Calculated properties

Task: estimate the SCAN+rVV10 result for tantalum disulfide (TaS$_{2}$) (space group R$\bar{3}$m).
Answer: electronic DOS in a window of about ±0.4 eV centered on the Fermi energy 0.432 states/eV per atom

Q: What does DFT-HSE06 give for neutral antisite zinc on the strontium sublattice (12-fold site) in SrCa$_{3}$Zn (space group Cm) (30-atom cell)?
A: The electronic DOS in a window of about ±0.4 eV centered on the Fermi energy is 0.824 states/eV per atom.

Task: estimate the DFT-PBEsol result for Hf$_{3}$Fe$_{2}$Cu (space group P4/mmm).
Answer: electronic DOS in a window of about ±0.4 eV centered on the Fermi energy 0.705 states/eV per atom

Task: estimate the DFT-r2SCAN result for a zinc-for-platinum substitution in PtPdAgGa (space group P4mm) (25% Zn).
Answer: electronic DOS in a window of about ±0.4 eV centered on the Fermi energy 0.309 states/eV per atom

Task: estimate the DFT-PBEsol result for a neutral La vacancy (next to 1 P and 5 Se) in La5PSe4 (space group I4/mmm) (30-atom cell).
Answer: electronic DOS in a window of about ±0.4 eV centered on the Fermi energy 0.456 states/eV per atom

Q: What does PBEsol+SOC give for half-Heusler ErAuSn?
A: The electronic DOS in a window of about ±0.4 eV centered on the Fermi energy is 1.993 states/eV per atom, the largest local spin magnetic moment μ$_{spin}$ is 2.422 Bohr magnetons and the maximum absolute site-resolved orbital moment m$_{orb}$ is 3.337 Bohr magnetons.

Task: estimate the DFT-PBEsol result for a silver-for-platinum substitution in FePtCu$_{2}$ (space group I$\bar{4}$m2) (1 in 8).
Answer: electronic DOS in a window of about ±0.4 eV centered on the Fermi energy 0.723 states/eV per atom, spin polarisation near the Fermi level -57.60 %, net μ$_{spin}$ per cell 26.3 Bohr magnetons and largest local spin magnetic moment μ$_{spin}$ 2.936 Bohr magnetons

Task: estimate the DFT-r2SCAN result for a gold-for-palladium substitution (next to 8 Pd and 4 W) in WPd$_{7}$ (space group I4/mmm) (1 in 28).
Answer: electronic DOS in a window of about ±0.4 eV centered on the Fermi energy 0.782 states/eV per atom